Calculated properties

Within DD-r2SCAN, a pair made of a substitutional aluminum dopant and a substitutional nitrogen dopant in α-germanium (lowest-energy configuration for each charge state) is found to have a P_min (q = -2, E_F at VBM), lowest principal value of the elastic dipole tensor P_ij (P > 0 for expansion) of -14.9 eV, an intermediate principal value of the elastic dipole tensor (positive = expansive) for charge state -2, Fermi level at the VBM of -14.2 eV and a P_1 in the -2 charge state for E_F = E_v (elastic dipole principal values ordered P_1 ≥ P_2 ≥ P_3, positive for dilatation of the crystal) of 4.7 eV.

aqueous-phase [Sn(C3H4N2)2(H2O)3]2+ (roughly square pyramidal, singlet, ligand bound by 2 ring N, protonated at ring N ×2; ligand, in any protonation state: pyrazole) was studied in B3LYP-D4/C-PCM with no outer waters, where its shortest bond length from Sn to the ligand's ring N equals 2.330 Å, its longest bond length from Sn to the ligand's ring N equals 2.341 Å, its min. Sn–water bond length equals 2.336 Å and its longest Sn–O(H2O) bond equals 2.850 Å.

The mean spectrum of 8 random O atoms in amorphous phase of In-Ga-Zn-O with 1:3:2 cation stoichiometry (pristine, quenched model 7, 1 eV broadening, energies calibrated against the measured ZnO peak) was studied in r2SCAN with half a core hole (remark: not checked against measurements; a learned potential made the glass), where its O K-edge absorption cross section at the 1st of 2 peaks equals 0.97 Mb and its σ_peak (O K-edge, 2nd of 2 peaks) equals 1.11 Mb.

A surface O atom (bonded to 5 La; 3.3 Å below the adsorbate-free surface's top heavy atom) beside the adsorbed product of the step O-AlCl2* + H2O → O-AlCl(OH)* + HCl (earlier: AlCl3 monomer binds at O-H and loses Cl as HCl) on La2O3(0001) (hexagonal, hydroxylated, 10.0 OH/nm²) (surface coverage 0.83 nm⁻²) was studied in r2SCAN on r2SCAN+rVV10 geometries (remark: one of several forms of this termination; the surface is metastable, as it has a lower form; the product may have lower forms; a little less sure, as it converged slowly), where its Bader charge of O with the core hole (hole charge included) equals -0.85 e.

SiH2I2 adsorbed on bare GaAs(110) (coverage 0.74 per nm², intact) was studied in rev-vdW-DF2//r2SCAN+rVV10 (remark: the same calculation in r2SCAN+rVV10 missed its lab check; at best metastable, as a reacted form is lower in r2SCAN+rVV10), where its adsorption energy (negative if bound) equals -0.72 eV.

Within HSE06, a missing Si atom close to the Al2O3/Si(001) heterointerface (8.6 Å into the Si from interface 2, the lower (001) face of Si against Al2O3, at a site bonded to 4 Si) (remark: one site in one model) is found to have a total spin magnetization in charge state -1 of 1 Bohr magnetons, a d(Si–Si), shortest across the vacancy in the -1 charge state of 2.73 Å and a highest Hirshfeld atomic spin density, on Si, q = -1 of 0.44 Bohr magnetons.

Within r2SCAN-D4//ωB97X-D3(BJ), the gas-phase abstraction Ru(cod)(CO)3 + CH3 → Ru(cyclo[CH2CH2CHCHCH2CHCHCH])(CO)3 + CH4 (cod: 1,5-cyclooctadiene) (remark: the same calculation in ωB97M-V missed its lab check on activation energies) is found to have an activation enthalpy at 298 K relative to the separated reactants on the doublet surface of 12.9 kJ/mol.

Random substitution of cobalt by palladium in cobalt disilicide (#225) (c = 12.1/100 per lattice site, or 36% relative to Co sites only, static ions, directional average) was studied in LDA + Kubo-Greenwood on PBEsol geometries (remark: the extrapolation to zero broadening is over 20% unsure), where its residual resistivity ρ_0 equals 14.1 uOhm cm and its residual electrical resistivity normalized by defect concentration equals 1.2 μΩ cm per % of sites.

Within HSE06-D3//r2SCAN+rVV10, WCl5 on a-HfO2 with 6.7 F per nm² (not dissociated, surface concentration 0.84E14 cm-2) (remark: not checked against measurements; one small patch, and a learned potential made the glass; the surface is metastable, as it has a lower form; a bond of the surface opens) is found to have an adsorption energy (negative if bound) of -2.29 eV.

Be-substituted GaAlAs2 (P-4m2, 12.5% of the Ga sublattice, dopant concentration 1.4×10²¹ cm⁻³) (ordered alloy, neutral dopants in a periodic supercell, undoped r2SCAN lattice parameters, without SOC) was studied in r²SCAN (remark: the same calculation in HSE06 missed its lab check), where its c-axis optical effective mass of the pure host with the Fermi level rigidly shifted to give the same hole density equals 0.510 m0 and its rigid-band in-plane (⊥ c) optical effective mass of the undoped host at the same hole density equals 0.510 m0.

Within LAK on r2SCAN geometries, an O atom (bonded to 3 In and 1 Zn; 2.86 Å from the defect) at an O vacancy with one H 3.5 Å away (charge -1; as H on metal; the missing O was bonded to 2 In and 1 Ga; the metals nearest to the vacant site are In at 1.7 Å, In at 1.8 Å, In at 2.1 Å, In at 3.0 Å and In at 3.6 Å) in amorphous phase of In-Ga-Zn-O with 4:1:1 cation stoichiometry (remark: such values missed their lab check; a learned potential made the glass; it may ionize in a larger cell; metals trap two of the electrons, and in HSE06 such forms are almost never as stable as charge +1) is found to have a ¹⁷O quadrupolar coupling constant C_Q of 2.84 MHz.

the cleavage of the Ge-N bond by aqueous F⁻ in the GeF3-NHGe(OH)3 cluster model of an oxidized Ge nitride surface (3 extra explicit H2O, [etchant] = 1 M, associative pathway) was studied in ωB97M-V/SMD//B3LYP-D4 (remark: this method missed its lab check), where its relative Gibbs energy of TS1 (Ge-F formation, 25 °C, separated reactants taken as zero) equals 18.1 kJ/mol, its Gibbs free energy of the first intermediate (adduct) relative to the separated reactants at 25 °C equals -51.4 kJ/mol, its ΔG_TS2 relative to the free reactants (Ge-O bond forming, T = 25 °C) equals -37.5 kJ/mol, its Gibbs free energy change from the separated reactants to the second intermediate, an adduct, at 25 °C equals -49.2 kJ/mol, its ΔG(TS3, 3 H transfers) vs. separated reactants at 25 °C equals -25.3 kJ/mol and its Gibbs energy of the third reaction intermediate (adduct) minus the summed Gibbs energies of the individual reactants at 25 °C equals -97.1 kJ/mol.

Within HSE06//r2SCAN+rVV10, rutile SnO2 (110), bare to start, with adsorbed H at 6.2 per nm² (cell area 1.29 nm²) (remark: a rebuilt layer, which a real surface needn't reach; electrons probably enter the slab's conduction band, so it's sensitive to the cell and method; sensitive to the slab's thickness) is found to have a vacuum-level shift ΔE_vac from the unmodified surface, with the slab-interior potential as reference of -2.17 eV.

Within r²SCAN, a pair made of niobium on the tungsten site and phosphorus on the selenium site in 2H-tungsten diselenide (#194) (2H structure, lattice parameters fixed at measured values, net charge 0) is found to have a mean QTAIM charge q(Se) of 2 atoms 4.2 Å from the centre of the defect of -0.54 e, a mean QTAIM charge q(W) of 2 atoms 4.2 Å from the centre of the defect of 1.07 e and a net atomic charge from Bader analysis for one Se atom 4.8 Å from the center of the defect of -0.55 e.

Within LAK + Landauer transport, W substituting for Si at the (101) twin boundary in MnP-type NiSi (1.98 solute atoms per nm²) (remark: the same calculation in r2SCAN missed its lab check on pure metals' clean boundaries; a lower structure may exist; may not be converged) is found to have a change in specific resistance relative to the clean grain boundary of 0.86 fΩ m², an AR of 2.61 fΩ m², an average electron reflection coefficient of 61.8 % and a conductance per area from the Landauer formula of 0.2366 ×10¹⁵ S/m².

Within rev-vdW-DF2, subsurface phosphorus occupying an interstitial position in Ir(100) (energetically most favourable site up to 2.15 Å into the slab, at 1.7 P atoms per square nanometre) (remark: the real surface reconstructs, unlike this one; a host atom moved far off its site) is found to have a lowest of the three P normal-mode frequencies in a rigid host of 177 cm⁻¹, a middle of the three vibrational frequencies of P (host atoms fixed) of 347 cm⁻¹ and a P vibrational frequency (highest of three modes, frozen lattice) of 424 cm⁻¹.

Within DD-PBE0 on HSE06 geometries, a pair made of boron on the aluminum site and beryllium on the aluminum site in wurtzite aluminum nitride (charge 0, spin 1/2, about C1 symmetry, nucleus: Al with 4 N at 1.88 to 1.93 Å, 4.3 Å from the atom with the most spin) is found to have a quadrupole coupling constant C_Q(²⁷Al) of 2.36 MHz and a Voronoi spin population of the atom of 0.010 electrons.

A C atom (bonded to H and 2 C) of intact adsorbed NiCp2 on clean (110) surface of RuAl (surface coverage 1.00 nm⁻²) was studied in PBEsol ΔSCF on r2SCAN+rVV10 geometries (remark: not checked against measurements; partly dissociated, with a bond stretched by over 18%), where its C 1s BE shift from C with 4 bonded H neighbors in CH4 vapor (WF of the adsorbate-free surface added) equals -2.40 eV.

Within LAK on r2SCAN geometries, an O atom (neighbours Ga at 1.87 Å (which has 3 O), Ga at 1.88 Å (4 O), Zn at 1.90 Å (3 O); 2.89 Å from the defect) at an O vacancy holding one H (charge 0; as H on metal; the missing O was bonded to 2 Ga and 2 Zn; nearest metals Zn at 1.8 Å, Ga at 2.1 Å, Zn at 2.6 Å, Ga at 2.8 Å and Zn at 3.1 Å) in amorphous Ga-Zn-O with Ga:Zn = 1:1 (remark: a learned potential made the glass; it may ionize in a larger cell; this form is never the stable one in HSE06) is found to have a spin-up minus spin-down s-electron count in the atomic PAW sphere of 0.015 electrons and a p contribution to the atom's net spin in its projector augmented-wave (PAW) sphere of 0.031 electrons.

hydrogen interstitial (H_i) in amorphous In-Mg oxide with In:Mg = 5:1 (E_F = E_CBM, μ = ½E(H2)) was studied in HISS (remark: a learned potential made the glass; not checked against measurements), where its formation energy standard deviation among defect sites, charge +1 equals 0.24 eV and its formation energy standard deviation across sites (charge -1, -1 state restricted to the hydride) equals 0.33 eV.

Within r2SCAN + harmonic transition-state theory, the oxygen vacancy near the interface between a HfO2/SiO2 stack and Si0.5Ge0.5(001) strained to the silicon lattice (1.1 Å into the amorphous SiO2 from interface 1, the upper (001) face of Si0.5Ge0.5 against SiO2, total charge 0, reaction: Si-Si + H2O → Si-OH + H-Si) (remark: one path at one site in one model; may include a change elsewhere in the stack; only H's modes are counted, with one too many at the saddle; no tunnelling; not checked against measurements) is found to have a forward-rate isotope ratio, H over D, at T = 125 °C of 1.4, a forward-rate isotope ratio, H over D, at T = 400 °C of 1.2, a ratio of reverse rate constants for H and D, k_r(H)/k_r(D), at 125 °C of 0.6 and a ratio of reverse rate constants for H and D, k_r(H)/k_r(D), at 400 °C of 0.8.

A pair made of cadmium on the gallium site and silicon on the gallium site in alpha-gallium(III) nitride (charge +1, spin 1/2, about C1 symmetry, nucleus: Ga with 4 N at 1.93 to 1.97 Å, 5.16 Å from the atom with the most spin) was studied in HSE06, where its ⁶⁹Ga nuclear quadrupole coupling eQV_zz/h equals 3.47 MHz, its EFG asymmetry (V_xx − V_yy)/V_zz equals 0.54, its Voronoi spin population of the atom equals 0.002 electrons, its site-projected net spin of s character (PAW sphere) equals -0.001 electrons, its l = 1 component of the spin population in the atom's PAW sphere equals 0.002 electrons and its d-orbital spin population in the atom's PAW sphere equals 0.002 electrons.

Within PBEsol, random substitution of yttrium by aluminum in Al3Y (#194) (defect-to-lattice-site ratio 6.2:100, corresponding to 25% of the yttrium positions) is found to have a d_min(Y–Y) of 3.90 Å, a minimum interatomic distance r_min for Y-Al pairs of 2.92 Å and a d_min(Al–Al) of 2.67 Å.

the reaction MoO2Cl2* → MoOCl2* + O* on Si-terminated Mo3Si(110) precovered with 5.9 I per nm² (1.35 nm² cell) was studied in rev-vdW-DF2 (remark: this method missed its lab check on clean surfaces' barriers; the barrier may be far too high, as the path may not begin at the reactant's lowest pose; the saddle has no imaginary mode on a rigid slab; the layer rearranges into a higher form than its reference, and a lower one may exist; it binds differently on the clean surface), where its change in apparent activation energy relative to the clean surface, both measured from the gas phase equals 2.22 eV.

a vacuum-separated Hf0.5Zr0.5O2 (001) slab containing 6 cation planes and constructed from the tetragonal structure (space group P42/nmc) (indexed using lattice parameters 3.6, 3.6 and 5.2 Å, alternating planes of hafnium and zirconium, uptake of 4 H2O per 26 Å² cell on each face) was studied in PBEsol on r2SCAN+rVV10 geometries (remark: not checked against measurements; it may have no barrier to the lower form; some molecules are loosely bound and turn easily; sensitive to the arrangement of H; only metastable), where its absolute difference in E_vac between the top and bottom surfaces equals 0.08 eV.

Within transition-state theory on RPBE with PBEsol's prefactor, a single Ti adatom at a close-packed step on vicinal Nb(110) (remark: the same calculation in r2SCAN+rVV10 missed its lab check on barriers; functionals disagree on its spin; the slab's magnetism may be an artefact) is found to have a step-down hop rate per path at 25 °C of 8.9e-08 s⁻¹, a step-down hop rate per path at 100 °C of 0.00080 s⁻¹, a step-down hop rate per path at 250 °C of 25 s⁻¹ and a step-down hop rate per path at 400 °C of 8000 s⁻¹.

the surface step MoI2* + H* → MoI* + HI* on the Mo/Si-terminated (110) surface of tetragonal MoSi2 was studied in optB88-vdW//rev-vdW-DF2 (remark: the same calculation in rev-vdW-DF2 missed its lab check; a lower path, on which other bonds change too, may exist), where its activation energy relative to the separately adsorbed reactants equals 2.02 eV.

Ca-Zr co-doped wurtzite AlN with 8.33% Ca and 8.33% Zr on the cation sites ((0001) film, +3% biaxial strain, Al40Ca4Zr4N48 SQS cell, homogeneous polarization switching via the h-BN-like structure) was studied in r2SCAN+rVV10, where its mean displacement of the anion sublattice relative to the cation sublattice equals 0.990 Å and its path-averaged Z* per anion equals -3.09 e.

Within r2SCAN molecular dynamics, the recoil ejection of HCl from the surface of non-crystalline SiO2 with OH, rearranged, then with added HCl at an areal density of 0.7 nm⁻² (outward-normal kick to the whole HCl, not covalently bound, Cl 0.22 Å below the topmost atom, 1.45 nm² surface cell at 0 K) (remark: not checked against measurements; a learned potential made the glass) is found to have an estimated outward kinetic energy of the ejected HCl after a recoil of 0.5007 eV of 0.01 eV, an estimated outward kinetic energy of the ejected HCl after a recoil of 0.5891 eV of 0.11 eV and an estimated outward kinetic energy of the ejected HCl after a recoil of 0.9818 eV of 0.52 eV.

Titanium on the boron site in c-boron nitride (lowest-energy configuration for each charge state) was studied in HSE06 (remark: not checked against measurements), where its Ω_rel for q = +1 with E_F at the valence-band maximum equals 11.2 Å³, its relaxation volume ΔV_rel of the +1 charge state, Fermi energy at the conduction band edge equals 11.8 Å³, its linear strain dependence of the formation energy under in-plane biaxial tension on (001), defect charge +1, Fermi level pinned at the valence band edge equals -442 meV/% and its first derivative of the defect formation energy with respect to tensile strain, [110] uniaxial stress, q = +1, Fermi level pinned at the top of the valence band equals -223 meV/%.

gas-phase ligand exchange between PtF6 and Ga(CH3)3 to form Pt(CH3)F5 and Ga(CH3)2F was studied in PW6B95-D3(BJ)//ωB97X-D3(BJ) (remark: not checked against measurements; the saddle lies below the separated products; a far lower saddle may exist; strong spin-orbit coupling is left out), where its H(TS) − H(separated reactants) at 298 K on the triplet (S = 1) surface equals -260.0 kJ/mol.

the reaction Al(CH3)(Cp)* → Al(Cp)* + CH3* on Al/Cu-terminated η2-CuAl(001) (axes b < c < a) was studied in r2SCAN+rVV10//rev-vdW-DF2 (remark: this method puts whole depositions too far uphill), where its reaction energy at infinite separation of the adsorbed species equals 0.05 eV.